First-principles data

Q: What does r²SCAN give for Ni substituting for W (6-fold site) in W2As3 (C2/m) (1 in 12)?
A: The substitution energy E_sub is 0.6 eV.

Task: estimate the r2SCAN+SOC result for Te substituting for Sb (site 2 of 2) in La4Sb3Bi (I4/mmm) (1 in 12).
Answer: substitution energy E_sub -1.0 eV

Q: What does SCAN+rVV10 give for Cd_Al in Ga5AlP2Sb4 (P3m1) (1-in-4 replacement) (remark: doubtful: it includes the strain energy of another functional's geometry)?
A: The substitution energy E_sub is 0.7 eV.

Task: estimate the PET-MAD-S 1.6 (machine-learned potential) result for Zr_Sr in SrMgNiGa (R3m) (1-in-8 replacement).
Answer: substitution energy E_sub 0.7 eV

Q: What does r2SCAN+SOC give for Ti substituting for Y in YZn6Ga2 (P4/mmm) (1 in 4) (remark: doubtful: it includes the strain energy of another functional's geometry)?
A: The substitution energy E_sub is 2.2 eV.

Q: What does r2SCAN+D3(BJ) give for In_Sn in TiSnSe4 (P-1) (1-in-4 replacement)?
A: The substitution energy E_sub is 0.1 eV.

Q: What does PBEsol give for Cd_Y in SrYCuS3 (Cmcm) (1-in-6 replacement)?
A: The substitution energy E_sub is 5.2 eV.

Task: estimate the PET-OMat-S (machine-learned potential) result for Pb substituting for Ga (site 2 of 2) in BaGa4O7 (Pmn21) (1 in 16).
Answer: substitution energy E_sub 3.4 eV